DFT results

crystal; symmetry; method; calculated E_gap [eV]
Y2ZnAl6; C2/m; hybrid DFT (HSE06); 0.00